Pd2HfGa (space group No. 59) by r2SCAN meta-GGA -> ρλ product along the least favorable axis 18.3 ×10⁻¹⁶ Ω m²
PdAu3In3Sn3 (space group No. 156) by r2SCAN meta-GGA -> ρλ product along the least favorable axis 32.0 ×10⁻¹⁶ Ω m²
Mg6Ga5Al (space group Immm) by r2SCAN meta-GGA -> ρλ product along the least favorable axis 11.0 ×10⁻¹⁶ Ω m²
CaCo4Sn2Ge4 (space group No. 121) by r2SCAN meta-GGA -> ρλ product along the least favorable axis 44.3 ×10⁻¹⁶ Ω m²